Simulation summary

With r²SCAN, we obtain for titanite-type CaAlSiO₄F an isochoric specific heat at 298 K of 0.753 J/(g K).